Calculated properties

formula & symmetry & theory & remark & result \\
\hline
La$_5$SnTe$_4$ & I4/m, tetragonal & r2SCAN+rVV10 & - & real part of the dielectric function at 633 nm 4.1; optical dielectric constant (imaginary part, 633 nm) 7.4 \\
RhPt$_3$Ga$_2$ & Pmc2$_1$, orthorhombic & r2SCAN & - & Rh 4d electron count per atom (filled states) 8.4; occupied Rh 4d band centre relative to E$_F$ -2.25 eV; Pt 5d electron count per atom (filled states) 9.0; occupied Pt 5d band centre relative to E$_F$ -3.49 eV; Ga 4s electron count per atom (filled states) 1.1; occupied Ga 4s band centre relative to E$_F$ -7.67 eV \\
Rb$_2$CdBr$_3$Cl & Immm, orthorhombic & r2SCAN+rVV10 & - & average Bader volume per Rb atom 29.8 Å³; average Bader volume per Cd atom 15.9 Å³; average Bader volume per Br atom 41.9 Å³; average Bader volume per Cl atom 30.2 Å³ \\
BaSr$_3$Nb$_4$O$_{12}$ & P4/mmm, tetragonal & r2SCAN & - & real part of the dielectric function at 633 nm -1.5; optical dielectric constant (imaginary part, 633 nm) 0.31 \\
SrCaMgAl & F$\bar{4}$3m, cubic & r2SCAN & - & Sr 4d contribution to N(E$_F$) in states per eV per Sr atom 0.58; Ca 3d contribution to N(E$_F$) in states per eV per Ca atom 0.48; Al 3p contribution to N(E$_F$) in states per eV per Al atom 0.78 \\
Ag$_3$Sc$_3$TiS$_8$ & R$\bar{3}$m, rhombohedral & r2SCAN & - & energy above the convex hull 42 meV per atom; cohesive energy 4.67 eV atom⁻¹; volumetric mass density 4.17 g/cc \\
BiSb$_2$Te$_3$ & P$\bar{3}$m1, trigonal & r2SCAN+rVV10 & - & shear modulus G 20.9 GPa; E 51.7 GPa; Poisson's ratio 0.24; volumetric mass density 6.95 g/cc; bulk modulus 30.0 GPa; universal elastic anisotropy index 2.3 \\
Hf6Zn7 & R-3m & r2SCAN & - & average Bader volume per Hf atom 18.0 Å³; average Bader volume per Zn atom 16.6 Å³ \\
Cu3V2F12·12H2O & P-1 & r2SCAN+U & - & compression modulus 34 GPa \\
YCoSn$_2$ & Cmcm, orthorhombic & r2SCAN & - & Sn 5p electron count per atom (filled states) 2.8; occupied Sn 5p band centre relative to E$_F$ -3.48 eV \\
Hf$_2$RhSi$_2$ & P4/mbm, tetragonal & r2SCAN & metallic, and in good metals electrons carry most of the heat & Pugh's ductility index (B/G) 1.61; longitudinal acoustic velocity 5.64 km/s; S-wave velocity V$_S$ 3.29 km/s; average speed of sound 3.65 km/s; Θ$_D$ 430 K; amorphous limit of the lattice thermal conductivity 1.1 W/m-K \\
InS$_2$BrO$_8$ & C2/m, monoclinic & r2SCAN shifted to the HSE06 gap & - & index of refraction along b at a wavelength of 589 nm 1.56; refractive index at 589 nm at 20° to the c axis 1.57; index of refraction at 35° to the a-axis for a wavelength of 589 nm 1.84 \\